DFT results

* reaction Mo(EtCp)2* → Mo(cyclo[C(CHCH3)CHCHCHCH])(EtCp)* + H* on Mo(110): rev-vdW-DF2 C-H distance in the transition state (breaking bond) 1.57 Å, magnitude of the transition state's imaginary frequency (rigid slab) 911 cm-1, net Bader charge on the adsorbate in the transition state -1.41 e, zero-point correction to the forward barrier -0.13 eV
* dissociation step *COH → *OH + *C on the (111) facet of Cu: harmonic transition-state theory on rev-vdW-DF2 (remark: this method missed its lab check on barriers; a lower minimum than the products' lies just after the saddle) log10 of the backward rate constant in s⁻¹ (300 °C, per site at unit coverages) 3.4
* Hf–N bond cleavage in Hf(OH)3-NH2 (a cluster model of an oxidized hafnium nitride surface) by OH⁻ in aqueous solution, microsolvated by 3 additional H2O, c(etchant) = 1 mol/L, bond hydrolysis: PBE0-D3(BJ)/SMD//B3LYP-D4 (remark: this method missed its lab check; the change with temperature is unreliable; the metal has fewer neighbors than in many solids, so may react far more easily than its film; the metal may hold too few waters; ωB97M-V's barriers on metals are below measured ones) log10 of the Eyring rate per bond in s⁻¹ (80 °C, 1 mol/L of etchant) 6.2
* NH2-covered SiO2(101) in the α-cristobalite phase with an areal density of 4.9 NH2/nm², reaction NH2* + BuSH → SBu* + NH3 (BuSH = butanethiol), surface cell area 1.63 nm²: ωB97M-V//r2SCAN+rVV10 with a CCSD(T) cluster correction (remark: not checked against measurements; the gaseous product is hardly bound there; the slab has a lower form; the surface is metastable, as it has a lower form) reaction energy (from the separated reactants to the adsorbed products) 0.15 eV